Q: What does PET-OMat-S (machine-learned potential) give for Fe6Mn3Si2Ge (#71)?
A: The transverse speed of sound in a polycrystal is 3.876 km/s and the elastic Debye temperature is 578.6 K.

Q: What does PET-MAD-S 1.6 (machine-learned potential) give for Ga2ZnPo2Te2 (#5)?
A: The transverse speed of sound in a polycrystal is 1.733 km/s and the elastic Debye temperature is 181.0 K.

Task: estimate the SevenNet-0 (machine-learned potential) result for YLaBa8O10 (#75).
Answer: transverse speed of sound in a polycrystal 2.163 km/s and elastic Debye temperature 260.4 K

Q: What does DFT (r2SCAN) give for Bi2Ca4SrO2 (#25)?
A: The transverse speed of sound in a polycrystal is 2.537 km/s and the elastic Debye temperature is 285.6 K.

Q: What does DFT-PBEsol give for Al2Mn2V3 (#166)?
A: The transverse speed of sound in a polycrystal is 4.100 km/s and the elastic Debye temperature is 586.1 K.

Q: What does MACE-MPA-0 (machine-learned potential) give for CdHg3SSe3 (Amm2)?
A: The transverse speed of sound in a polycrystal is 1.351 km/s and the elastic Debye temperature is 145.9 K.

Q: What does MACE-MPA-0 (machine-learned potential) give for NiCo3Mo2Si6 (#6)?
A: The transverse speed of sound in a polycrystal is 3.369 km/s and the elastic Debye temperature is 469.1 K.

Task: estimate the DFT (r2SCAN) result for Pb2SiGeO6 (#225).
Answer: transverse speed of sound in a polycrystal 3.644 km/s and elastic Debye temperature 545.4 K

Task: estimate the MACE-MPA-0 (machine-learned potential) result for Pd2NiCo3FeMn (#12).
Answer: transverse speed of sound in a polycrystal 2.959 km/s and elastic Debye temperature 422.1 K

Q: What does Stillinger-Weber (force field) give for Hg4CdSe3STe (#20)?
A: The transverse speed of sound in a polycrystal is 1.609 km/s and the elastic Debye temperature is 176.0 K.

Q: What does DFT (r2SCAN) give for Y6NiSiGe (P-6)?
A: The transverse speed of sound in a polycrystal is 2.228 km/s and the elastic Debye temperature is 254.3 K.

Task: estimate the Stillinger-Weber (force field) result for Cd5Zn3SeTe7 (#25).
Answer: transverse speed of sound in a polycrystal 1.929 km/s and elastic Debye temperature 204.4 K

Q: What does DFT-PBEsol give for MgHg2Te3 (Cmc21)?
A: The transverse speed of sound in a polycrystal is 1.379 km/s and the elastic Debye temperature is 142.4 K.

Q: What does MACE-MPA-0 (machine-learned potential) give for SnLu2GeO7 (#74)?
A: The transverse speed of sound in a polycrystal is 3.592 km/s and the elastic Debye temperature is 523.3 K.

Q: What does DFT-PBEsol give for Li3AlGa2S6 (Cm)?
A: The transverse speed of sound in a polycrystal is 2.222 km/s and the elastic Debye temperature is 287.4 K.

Q: What does PET-OMat-S (machine-learned potential) give for Fe4As4TeSe3 (#1)?
A: The transverse speed of sound in a polycrystal is 3.423 km/s and the elastic Debye temperature is 442.8 K.

Task: estimate the DFT-PBEsol result for BiYLa2Te2 (#5).
Answer: transverse speed of sound in a polycrystal 1.974 km/s and elastic Debye temperature 206.8 K

Task: estimate the PET-OMat-S (machine-learned potential) result for Sc4BiTeSe2 (I-4m2).
Answer: transverse speed of sound in a polycrystal 2.284 km/s and elastic Debye temperature 264.5 K

Q: What does DFT-PBEsol give for Ga3PAsSb (#36)?
A: The transverse speed of sound in a polycrystal is 2.798 km/s and the elastic Debye temperature is 322.6 K.

Task: estimate the DFT-PBEsol result for Al2Ga3InN6 (#157).
Answer: transverse speed of sound in a polycrystal 4.259 km/s and elastic Debye temperature 622.7 K

Q: What does PET-OMAD-S (machine-learned potential) give for Pd3La3CdLi2 (#38)?
A: The transverse speed of sound in a polycrystal is 1.646 km/s and the elastic Debye temperature is 196.2 K.

Task: estimate the MACE-MPA-0 (machine-learned potential) result for SnRu4La4GeSi2 (#107).
Answer: transverse speed of sound in a polycrystal 2.172 km/s and elastic Debye temperature 253.2 K

Q: What does PET-OMAD-S (machine-learned potential) give for Al6AsN5 (#157)?
A: The transverse speed of sound in a polycrystal is 4.996 km/s and the elastic Debye temperature is 723.7 K.

Q: What does MACE-MPA-0 (machine-learned potential) give for Ga3AlO4 (#5)?
A: The transverse speed of sound in a polycrystal is 2.970 km/s and the elastic Debye temperature is 416.1 K.

Task: estimate the SevenNet-0 (machine-learned potential) result for BiCa2SbO7 (#74).
Answer: transverse speed of sound in a polycrystal 3.381 km/s and elastic Debye temperature 465.0 K

Q: What does DFT-PBEsol give for InGaSe3 (Cc)?
A: The transverse speed of sound in a polycrystal is 1.741 km/s and the elastic Debye temperature is 193.5 K.

Q: What does PET-OMat-S (machine-learned potential) give for Ru3NiIr12 (#71)?
A: The transverse speed of sound in a polycrystal is 3.204 km/s and the elastic Debye temperature is 437.1 K.

Task: estimate the DFT (r2SCAN) result for In4Na4AsP3 (#1).
Answer: transverse speed of sound in a polycrystal 2.063 km/s and elastic Debye temperature 232.5 K

Task: estimate the PET-OMAD-S (machine-learned potential) result for CdLi2SiTe3Se (#8).
Answer: transverse speed of sound in a polycrystal 1.603 km/s and elastic Debye temperature 176.4 K

Task: estimate the PET-OMat-S (machine-learned potential) result for Fe4As4Sb3P (#8).
Answer: transverse speed of sound in a polycrystal 3.134 km/s and elastic Debye temperature 403.6 K

Q: What does PET-OMat-S (machine-learned potential) give for HgZn3Cd2S5Te (#1)?
A: The transverse speed of sound in a polycrystal is 2.095 km/s and the elastic Debye temperature is 240.4 K.

Task: estimate the SevenNet-l3i5 (machine-learned potential) result for GaLuY6O (#216).
Answer: transverse speed of sound in a polycrystal 1.480 km/s and elastic Debye temperature 168.8 K